MnPtPd2 intermetallic (space group P4/mmm, no. 123), neutral platinum monovacancy (V_Pt), 32-atom cell, from the pure elements by DFT (PBEsol) -> ΔEf 2.01 eV
Sr3Ir4Sn4 intermetallic (space group I-42m, no. 121), neutral iridium-on-tin antisite (Ir_Sn), 33-atom cell, from the pure elements by DFT (r2SCAN) -> ΔEf 1.36 eV
scandium gallium aluminum nitride (ScGa4Al3N8) (space group Cm, no. 8), neutral gallium-on-aluminum antisite (Ga_Al) (site 2 of 3), 32-atom cell, from the pure elements by DFT (PBEsol) -> ΔEf 1.76 eV
W2IrCo intermetallic (space group P4/mmm, no. 123), neutral iridium-on-cobalt antisite (Ir_Co), 32-atom cell, from the pure elements by r2SCAN+rVV10 -> ΔEf -0.82 eV
yttrium palladium sulfide (Y4PdS2) (space group Cmcm, no. 63), neutral carbon interstitial (C_i), 28-atom cell, from the pure elements by hybrid DFT (HSE06) (remark: doubtful: it includes the strain energy of another functional's geometry) -> ΔEf 0.18 eV
hafnium cobalt nickel silicide (Hf3Co2NiSi3) (space group P3m1, no. 156), neutral interstitial silicon (Si_i), 36-atom cell, from the pure elements by r2SCAN+rVV10 (remark: doubtful: it includes the strain energy of another functional's geometry) -> ΔEf -1.19 eV
Mg2Zn3S5 (space group I-4m2), neutral O interstitial, 50-atom cell, from the pure elements by hybrid DFT (HSE06) -> ΔEf -0.51 eV
CaScAsO (space group Pmma, no. 51), neutral arsenic-on-scandium antisite (As_Sc), 32-atom cell, from the pure elements by hybrid DFT (HSE06) (remark: doubtful: it includes the strain energy of another functional's geometry) -> ΔEf 5.50 eV